Compound  Symmetry  Case  Theory  Remark  Result
orthorhombic MgO$_{2}$Rb$_{2}$  Ibam  -  PBEsol  -  E$_{form}$ -1.7 eV per atom
Hf2WPd  P4/mmm  +4.5% uniaxial strain along [110]  PET-OMat-S (machine-learned potential)  -  volume 19 Å3/atom
cubic SiTe$_{8}$V$_{4}$  F-43m  -  rMS-RPBEl  doubtful: it includes the strain energy of another functional's geometry  E$_{form}$ -0.3 eV per atom
trigonal Cd$_{5}$S$_{4}$Te$_{2}$Zn  P3m1  -  HSE06  -  volume 28 Å3/atom